The band of the Si-As stretch of AsH2 bonded to Si (mixed with the motion of the slab's own bonds; one mode per cell) at the reacting site after the step AsH3(g) → AsH2* + H* (at the two atoms of one dimer (bare Si and bare Ge)) on pristine Si(001)(2×1) (computational cell 2.4 nm² in area) was studied in rev-vdW-DF2 (remark: the product may have lower forms; less sure, as it couples to atoms that were held), where its vibrational frequency in the harmonic approximation equals 388 1/cm.